A surface Ge atom (bonded to 3 Ge, and to Ti of the adsorbate; 0.4 Å below the adsorbate-free surface's top heavy atom) beside intact adsorbed TiCl4 on bare Ge(100), with buckled dimers (p(2×2)) (coverage 0.78 per nm²) was studied in r2SCAN+rVV10, where its shortest bond length Ge-Ge equals 2.45 Å, its longest bond length Ge-Ge equals 2.49 Å and its bond length Ge-Ti (to the adsorbate) equals 2.60 Å.